crystal, space group, method, remark, calculated excess of the optical onset over the energy gap [eV], threshold energy for direct absorption of 10 per micrometer [eV], optical absorption coefficient for vertical transitions at a wavelength of 589 nm [per μm], ideal PCE at 0.5 μm absorber thickness (direct transitions only) [%]
Rb3Th2NpN6, C2/m, r2SCAN shifted to the HSE06 gap, -, 0.44, 2.91, 0.00, 10.8
K2HoYTe4, P2/m, r2SCAN+rVV10 shifted to the HSE06 gap, 4f levels left out, 0.98, 2.97, 0.00, 3.5